Calculated properties

PBEsol at r²SCAN's lattice predicts that a pair made of Sn incorporated on the Hf sublattice and a N interstitial in m-HfO₂ (charge 0, at a 3-fold site of O, C1 symmetry, local vibrational mode: the only one, mainly a stretch of O-N) (remark: its lab check passed, but had no case like this) has a harmonic wavenumber of 1174 cm-1.
HSE06 predicts that substitutional N on the O site in amorphous In-Ga-O (In:Ga = 2:1) (remark: a learned potential made the glass; not checked against measurements, and a related check on crystals missed; a single hole may be bound too weakly) has a standard deviation over sites of the effective correlation energy U of 0.62 eV.
r2SCAN predicts that interstitial Tl in a-SiCN:H with 39 at.% H (most stable site in each amorphous cell, cell-averaged) (remark: not checked against measurements; the glass is a bond-switching model; a charge between them is left out, as it didn't stay on the guest; inside a band) has a transition level above valence band (+3/+1) of -0.46 eV.
harmonic transition-state theory on optB88-vdW//rev-vdW-DF2 gives ScI₃* dissociation into ScI₂* + I* on ScSi(010) (Sc/Si termination, c < a < b setting) (remark: the same calculation in rev-vdW-DF2 missed its lab check on barriers; the program warned about an electronic state) a log10 of the backward rate constant in s⁻¹ (300 °C, per site at unit coverages) of 9.5.
PBEsol gives a 6-atom Cu cluster on TiN(111), with a full layer of O in the places of the next N, and H on one O in three (most favorable adsorption geometry found, cluster unreacted with the surface) (remark: the same calculation in r2SCAN+rVV10 missed its lab check; rests on an intact structure that is metastable against reacting with the surface; an idealized termination) an energy per atom relative to the bulk metal of 1.46 eV, a binding energy per atom against free atoms (positive if bound) of 2.62 eV, an energy to split into adsorbed clusters of 4 and 2 atoms of 2.56 eV and an energy to split into adsorbed clusters of 3 and 3 atoms of 2.04 eV.
r²SCAN+rVV10 predicts that AlMe2Cl adsorbed on GaAs(100)-(2×2), ending in As dimers with one H each (adsorbed as the whole molecule, 0.78 per square nanometre) has a shortest bond from adsorbate Al to surface As of 2.59 Å, a largest change in Al-Cl bond length on adsorption of 0.091 Å and a largest change in Al-C bond length on adsorption of 0.026 Å.
PBEsol gives the band of the torsion of NH2 bonded to Al (mixed with the wag of NH2 bonded to Al; the lower in wavenumber of 2 such; one mode per cell) on NH₂/NH₃-terminated AlN(0001) (3:1 ratio, all surface Al atoms capped) (supercell cross-section 1.0 nm²) (remark: the slab has an unscreened polarization field) a harmonic wavenumber of 536 cm-1.
r²SCAN with HSE06 band edges gives interstitial O in alpha-AlF3 (R-3c) (remark: a lower state may be missing) a zero phonon line (hole capture at charge -1) of 6.02 eV, a relaxation energy (hole capture at charge -1) of 3.04 eV, a mean phonon energy (hole capture at charge -1) of 54 meV, a lower bound on the Huang Rhys factor (hole capture at charge -1) of 56.0, a classical barrier to nonradiative capture (hole capture at charge -1) of 0.73 eV and an emission width at 300 K (hole capture at charge -1) of 1.08 eV.
r²SCAN ΔSCF on HSE06 geometries gives an O atom (bonded to 2 Zr at 2.04 to 2.16 Å and 1 Hf at 2.07 Å; 2.4 Å from the defect's centre; 2.9 Å into the orthorhombic Hf0.5Zr0.5O2 from the interface) at an O vacancy (charge 0; 1.8 Å into the orthorhombic Hf0.5Zr0.5O2 from the interface) in a stack of (100)-oriented orthorhombic Hf₀.₅Zr₀.₅O₂ on amorphous SiO₂ (remark: atoms' shifts narrowly missed their lab check; one small model of the interface; the alloy is an ordered stand-in) a core-level O 1s binding-energy shift (relative to the same atom without the defect) of 0.29 eV.
LDA gives wurtzite GaN co-doped with Zn (8.33% of cation sites) and Si (8.33% of cation sites) (single-domain (0001) epitaxial film, 0% biaxial strain, alloy modeled by one Ga₄₀Zn₄Si₄N₄₈ SQS) (remark: not checked against measurements) an elastic constant C11 of 362 GPa, an elastic constant C12 of 138 GPa, an elastic constant C13 of 102 GPa, an elastic constant C33 of 400 GPa and an elastic constant C44 of 94 GPa.
r²SCAN+rVV10 predicts that SiH3(NMe2) adsorbed on bare θ-TaN(0001), ending in Ta (adsorbed as the whole molecule, 1.12 per square nanometre) (remark: the surface is metastable, as it has a lower form; at best metastable, as a reacted form is lower in r2SCAN+rVV10) has a net Bader charge on the adsorbate of -0.94 e and a work function change on adsorption of -0.98 eV.
r²SCAN+rVV10 gives polar orthorhombic (Pca21) ZrO₂ with C on 3.12% of the cation sites (all stresses relaxed to zero, one SQS model Zr₃₁CO₆₄, homogeneous (not domain-wall) switching with polar and spacer layers swapped) a volume per cation site (at the transition state) of 34.37 Å³ and a calculated band gap (at the transition state) of 4.38 eV.
ωB97M-V//ωB97X-D3(BJ) predicts that gaseous TeH(NHMe) (name: hydrido(methylamido)tellurium) has a Te 5p share of the orbital emptied by vertical ionization of 96 % and a root-mean-square radius of the orbital emptied by vertical ionization of 1.6 Å.
r2SCAN gives a Ga atom (with a share of the trapped electrons; neighbours O at 1.89, 1.89 and 1.99 Å; nearest metal Zn at 2.50 Å; 1.43 Å from the defect) at an O vacancy holding one H (charge -1; as H on metal; the missing O was bonded to 2 Ga and 1 Zn; nearest metals Zn at 1.4 Å, Ga at 1.4 Å, Ga at 2.0 Å, Zn at 3.4 Å and Zn at 3.7 Å) in melt-quenched amorphous InGaZnO₄ (quench rate 3 K/ps) (remark: such values missed their lab check; a learned potential made the glass; it may ionize in a larger cell; metals trap two of the electrons, and in HSE06 such forms are almost never as stable as charge +1) a quadrupole coupling C_Q of ⁷¹Ga of -23.8 MHz and a field-gradient asymmetry η of 0.74.
LAK on r²SCAN geometries predicts that an In atom (neighbours O at 2.16, 2.19, 2.22, 2.22, 2.25 and 2.31 Å; nearest metal Zn at 3.33 Å; 5.82 Å from the defect) at an O vacancy (charge +1; the missing O was bonded to 4 In; nearest metals In at 1.9 Å, In at 2.2 Å, In at 2.7 Å, In at 2.7 Å and Zn at 3.1 Å) in amorphous oxide of In and Zn in the atomic ratio 1:1 (remark: a learned potential made the glass; it may ionize in a larger cell; this form is never the stable one in HSE06) has a net s spin on the atom (in its PAW sphere) of 0.003 electrons, a net p spin on the atom (in its PAW sphere) of 0.001 electrons and a net d spin on the atom (in its PAW sphere) of 0.000 electrons.
RPBE//rev-vdW-DF2 gives the reaction Al(CH₃)₂ClF* + TiF₃* → Ti(CH₃)F₃* + Al(CH₃)ClF* on the Al-terminated Al₃Ti(110) surface (remark: a lower minimum lies just before the saddle) an activation barrier from the separately adsorbed reactants of 1.39 eV.